At the Boltzmann equation in PET-MAD (on a structure that the potential relaxed and DFT didn't) level, cubic RhAsTe (P2_13) (temperature: 300, grain: 50) shows a mean free path above which phonons carry half of the heat at 300 K (Boltzmann transport, machine-learned potential) of 82.5 nm and a direction-averaged κL for 50 nm grains at 300 K from the phonon BTE with an MLIP of 7.5 W m-1 K-1.
At the Boltzmann equation in PET-OMAD (on a structure that the potential relaxed and DFT didn't) level, trigonal CdZrTeO6 (P312) (temperature: 300) shows a mean free path above which phonons carry half of the heat at 300 K (Boltzmann transport, machine-learned potential) of 14.8 nm.